We ran DFT (PBEsol) on the band of the O-C stretch of CH3 bonded to O (mixed with the Hf-O stretch of O bonded to C and Hf; the highest in wavenumber of 3 such; one mode per cell) at the reacting site before the step O-Hf(OMe)3* + H2O → O-Hf(OH)(OMe)2* + MeOH (earlier: Hf(OMe)4 monomer binds at O-H and loses OMe as MeOH) on hydroxylated α-cristobalite SiO2(101) (single silanols, 4.9 OH/nm²) (1.6 nm² cell) (remark: not checked against measurements) and found that its integrated IR absorption intensity per cell, polarised along the surface normal is 170 km/mol.